DFT results

[the Bethe-Salpeter equation (on r2SCAN's bands)] cubic CsKO (cesium potassium oxide) (F-43m): E_b^BSE (lowest singlet exciton) = 0.758 eV, energy offset ΔE of the lowest optically bright exciton from the lowest singlet state = 369 meV, energy difference ΔE between the first non-dark singlet state and the lowest singlet state = 339 meV, total oscillator strength f_tot of the first bright exciton = 1.56 per nm³, polarization-maximized oscillator strength of the lowest bright excitonic transition = 1.6 per nm³, E(S_1) − E(T_1) = 6.1 meV
[the Bethe-Salpeter equation (on r2SCAN's bands)] SiI3 (R-3): E_b^BSE (lowest singlet exciton) = 0.897 eV, energy offset ΔE of the lowest optically bright exciton from the lowest singlet state = 168 meV, total oscillator strength f_tot of the first bright exciton = 0.54 per nm³, polarization-maximized oscillator strength of the lowest bright excitonic transition = 1.6 per nm³, E(S_1) − E(T_1) = 305.7 meV
[the Bethe-Salpeter equation (on r2SCAN's bands)] tetragonal zinc(II) chloride (ZnCl2) (I-42d): E_b^BSE (lowest singlet exciton) = 0.761 eV, energy offset ΔE of the lowest optically bright exciton from the lowest singlet state = 0.000 meV, energy difference ΔE between the first non-dark singlet state and the lowest singlet state = 0.000 meV, total oscillator strength f_tot of the first bright exciton = 2.98 per nm³, polarization-maximized oscillator strength of the lowest bright excitonic transition = 8.9 per nm³, E(S_1) − E(T_1) = 199.1 meV
[the Bethe-Salpeter equation (on r2SCAN's bands)] monoclinic Ge2LiO6Sb (C2/c): E_b^BSE (lowest singlet exciton) = 0.517 eV, energy offset ΔE of the lowest optically bright exciton from the lowest singlet state = 10 meV, energy difference ΔE between the first non-dark singlet state and the lowest singlet state = 10 meV, total oscillator strength f_tot of the first bright exciton = 1.11 per nm³, polarization-maximized oscillator strength of the lowest bright excitonic transition = 3.3 per nm³, E(S_1) − E(T_1) = 476.2 meV